{"compound": "methyl-terminated amorphous SiO₂ with residual OH (2.8 Si-CH₃ and 1.4 OH per nm²), a model of SiOCH", "system": "H2 adsorbed on a full inhibitor layer of CF3COOH (bound by CF3COOH + OH* → C2O2F3* + H2O; 0.7 per nm²), 1.45 nm² cell", "method": "transition-state theory on ωB97M-V//r2SCAN+rVV10", "remark": "r2SCAN+rVV10 missed its lab check on layers' densities and losses; one patch of a glass that a learned potential made; the slab may have a lower form", "Arrhenius desorption activation energy of the intact molecule at 250 °C [eV]": 0.01, "decadic logarithm of the molecular desorption rate constant in s⁻¹ at 150 °C": 11.9, "decadic logarithm of the molecular desorption rate constant in s⁻¹ at 250 °C": 11.9, "decadic logarithm of the molecular desorption rate constant in s⁻¹ at 350 °C": 12.0, "decadic logarithm of the molecular desorption rate constant in s⁻¹ at 450 °C": 11.9}